- Pd2Si in #189, nickel impurity atoms dissolved, rich limits from the elemental reference phases or the onset of spontaneous vacancy formation, neglecting secondary compound phases: PBEsol on r2SCAN geometries (remark: the same calculation in r2SCAN missed its lab check) activation energy for Pd-vacancy-mediated diffusion at equilibrium under Pd-rich conditions, referenced to the most stable site 3.08 eV, activation energy for Pd-vacancy-mediated diffusion at equilibrium under Si-rich conditions, referenced to the most stable site 1.89 eV